First-principles data

DFT-HSE06 predicts that ScIn<sub>2</sub>YN<sub>4</sub> [Pm] has a theoretical E<sub>gap</sub> of 1.87 eV.
DFT-PBEsol predicts that InZr<sub>2</sub>S<sub>4</sub> [P2/m] has a room-temperature resistivity of 85.3 μΩ-cm.
DFT-PBEsol predicts that A15 Cr<sub>3</sub>Si (ε<sub>biax</sub> = -3.6% in the (001) plane, all other strains zero) has a min. optical phonon freq. at Γ (imag. as negative) of 237.4 cm^-1.
r²SCAN+D3(BJ) gives SICl [P1] (keeping the SeICl lattice) (remark: without LO-TO splitting) a highest Γ-point phonon frequency of 471 cm^-1.